DFT results

At the r2SCAN level, Ti5Cr4 (P-3m1) shows a magnetic moment of 0.00 Bohr magnetons per atom. According to r2SCAN+U, perovskite CaMoO₃ has a bulk elastic modulus of 178 GPa. At the r2SCAN level, CeCo₄Al (Cmmm) (element: H) shows a calculated E_g (H-filled) of 0.00 eV. According to r2SCAN, Gd2CrNiSi4 (Pmmn) has a magnetic moment of 0.00 Bohr magnetons per atom. At the r2SCAN level, Ga₂HfTaN₅ (Pca2₁) shows a calculated E_g (direct) of 1.67 eV. According to r2SCANh, orthorhombic Ta₃N₅ has a calculated E_gap of 2.23 eV. According to r2SCAN+rVV10, TiMoO₄F₂ (P2₁/m) has a shear modulus of 49 GPa and a Young's modulus of 115 GPa. According to r2SCAN, the (110) surface of NaCr₄N₄ (I4/m) has a γ_surf of 1.09 J m-2. According to r2SCAN, K₄CdSbP (R3m) has a magnetic moment of 0.00 Bohr magnetons per atom. According to r2SCAN, TcMn₄Os₃ (P6̄m2) has a largest atom-resolved magnetic moment of 3.35 μ_B, a saturation magnetization of 0.00 T, an unsigned degree of spin polarisation at E_F of 0.00 % and an E(lowest non-FM order) − E(FM) of -249 meV per magnetic atom. According to r2SCAN+U, Cs2NiCoO4 (C2) has a calculated E_gap of 0.97 eV. At the r2SCAN level, LiTa₆O₆ (P4/mmm) shows a shear modulus of 160 GPa and a Young's modulus of 399 GPa. At the r2SCAN+rVV10 level, Mg2Ti(CN2)N2 (R-3m) shows a magnetic moment of 0.00 Bohr magnetons per atom. At the RPA on RPBE's orbitals, for r2SCAN's lowest face level, TaNb₈Ge (R3̄m) shows a RPA surface energy of 2.25 J m-2. According to r2SCAN, the (120) surface of V2NiPtSi2 (Pmn21) has a workfunction of 4.81 eV. At the r2SCAN level, La₃Ru₇ (R3̄m) shows a theoretical density of 8.28 g/cc, a decomposition energy (negative if stable) of 238 meV atom⁻¹, a crystal binding energy relative to isolated atoms of 5.50 eV per atom and a DOS at E_F of 0.73 per eV per atom. According to r2SCAN, Ag₅H₂F₁₂ (P2₁/c) (remark: the magnetic order is undecided) has a magnetic moment of 0.05 Bohr magnetons per atom. According to r2SCAN, RbKLiAlH₆ (R3̄m) has a theoretical density of 2.13 g/cc, a decomposition energy (negative if stable) of 6 meV atom⁻¹ and a crystal binding energy relative to isolated atoms of 2.44 eV per atom. According to r2SCAN, the (112) surface of tetragonal SrZrO₃ (I4/mcm) has a γ_surf of 1.35 J m-2. At the r2SCAN level, MgIn (I41/a) shows an E_form of -0.09 eV per atom. At the r2SCAN level, Ti₂CO (R3̄m) shows a theoretical density of 5.14 g/cc, a decomposition energy (negative if stable) of -9 meV atom⁻¹, a crystal binding energy relative to isolated atoms of 6.91 eV per atom and a DOS at E_F of 0.41 per eV per atom. According to r2SCAN, Ba₇Cu₃Nb₄O₂₁ (R3) has a theoretical density of 6.58 g/cc, a decomposition energy (negative if stable) of 24 meV atom⁻¹ and a crystal binding energy relative to isolated atoms of 5.86 eV per atom. At the r2SCAN level, Sr₄Tc₅O₁₅ (P4/m) shows a calculated E_gap of 0.00 eV. According to r2SCAN+rVV10, VTe₂ (C2/m) has a theoretical density of 6.55 g/cc, a decomposition energy (negative if stable) of 99 meV atom⁻¹, a crystal binding energy relative to isolated atoms of 3.76 eV per atom and a DOS at E_F of 0.47 per eV per atom.